crystal; system; functional; remark; log₁₀ of the net reaction rate per surface site (s⁻¹) at 150 °C, side reactions ignored; log₁₀ of the net reaction rate per surface site (s⁻¹) at 250 °C, side reactions ignored; log₁₀ of the net reaction rate per surface site (s⁻¹) at 350 °C, side reactions ignored; log₁₀ of the net reaction rate per surface site (s⁻¹) at 450 °C, side reactions ignored
clean Cu(111); "reaction C4H9S* + H2O → Et2S + OH* at a full inhibitor layer of diethyl sulfide (bound by Et2S → C4H9S* + ½ H2; 2.7 per nm²), at a gas pressure of 10 Pa, in a 1.48 nm² simulation cell"; transition-state theory on rev-vdW-DF2//r2SCAN+rVV10; r2SCAN+rVV10 missed its lab check on layers' densities and losses; -2.0; -1.4; -1.0; -0.7